First-principles data

## D022 Pd₃In, +2.25% strain along [110], no Poisson relaxation
r2SCAN results
remark: without LO-TO splitting
highest optical phonon frequency at Γ: 188 cm⁻¹

## ordered Hf₀.₅Zr₀.₅V₅ (No. 12), under biaxial strain of +0.8% in the (001) plane
r2SCAN results
remark: without LO-TO splitting
highest optical phonon frequency at Γ: 271 cm⁻¹